ordered MgBr0.5Cl1.5 (C2/m, monoclinic), two-dimensional (2D) nanosheet, number of layers: 1 | PBEsol+D3 | ionization energy 7.86 eV
InGaAsSb (P3m1, trigonal), (11-20) facet, film 4.3 angstroms in thickness | GGA-PBEsol | ionization energy 5.16 eV
ZrNF (F-43m), (110) surface, 3.6 Å film | GGA-PBE | ionization energy 5.60 eV
In2AlSb3 (I-4m2, tetragonal), (100) facet, film 6.9 angstroms in thickness | HSE06@PBE | ionization energy 4.95 eV
Sn3SSe5 (Cm, monoclinic), two-dimensional (2D) nanosheet, N = 2 layers | rev-vdW-DF2 (remark: doubtful) | ionization energy 6.10 eV
layered hexagonal AlN (P63/mmc), (11-20) surface, 16.5 Å film | HSE06@PBE | ionization energy 5.37 eV; vs measured: AlN (P63mc): ionisation energy 9.5 eV (air-exposed epitaxial film, unchanged after sputter and anneal, synchrotron ARUPS)
cubic GaAs, (110) facet, film 6.0 angstroms in thickness | RPBE | ionization energy 4.89 eV; vs measured: ionisation energy 5.56 eV (single crystal, (110) face, cleaved surface, photoelectric yield)
CuPt-ordered Ga0.5Al0.5As, (11-20) facet, film 8.0 angstroms in thickness | r2SCAN+rVV10 | ionization energy 5.46 eV
ordered HgSe0.8Te0.2 (I-4m2, tetragonal), (100) facet, film 8.8 angstroms in thickness | HSE | ionization energy 5.64 eV
InGaSTe, sheet | rSCAN (remark: doubtful) | ionization energy 5.67 eV
Bi3SbSeTe5 (Cm), sheet, 3 layers | HSE (remark: doubtful) | ionization energy 4.89 eV
InSb (Pa-3), (001) surface, 4.0 Å film | r²SCAN | ionization energy 5.29 eV; vs measured: InSb (F-43m): ionisation energy 4.77 eV